DFT results

With PBE, we obtain for a 2D sheet of HfSSe an E$_{vac}$ − E$_{VBM}$ of 5.83 eV.